gaseous BCl2(NC4H8), name: dichloro(pyrrolidino)borane by ωB97M-V//ωB97X-D3(BJ) (remark: the ion is at best metastable) → root-mean-square radius of the extra electron's orbital in the relaxed anion 2.3 Å